tetragonal ErNi2As2 (space group I4/mmm), (103)-oriented surface
functional: learned potential, on a structure that it relaxed and DFT didn't
adsorption energy of H by a learned potential, which relaxed the structure: 0.36 eV
adsorption energy of CH3 by a learned potential, which relaxed the structure: 0.86 eV
adsorption energy of H less that of CH3 by a learned potential, which relaxed the structure: -0.50 eV